DFT results

With PET-OMAD-S+D3(BJ) (machine-learned potential), we obtain for Mg2SSe (R-3m) (+1% biaxial strain in the (0001) plane) a strain energy of 1.695 meV/atom and a direction-averaged in-plane stress σip (positive for tension) of 1.488 GPa.

With HISS, we obtain for Pb2SeTe (P4/nmm) (+2.4% biaxial strain in the (001) plane) (remark: doubtful) a strain energy of 13.59 meV/atom.

Calculations on tetragonal InTlSeCl6 (#82) (-1.6% uniaxial deformation along [001]) with DFT (PBEsol) yield a strain energy of 0.381 meV/atom and a longitudinal stress in uniaxial tension (+) or compression (−) of -0.297 GPa.

Calculations on Sr2AlO3H (I4mm) (+3% biaxial strain in the (110) plane, other dimensions held) with SevenNet-0 (machine-learned potential) yield a strain energy of 14.55 meV/atom and a direction-averaged in-plane stress σip (positive for tension) of 5.401 GPa.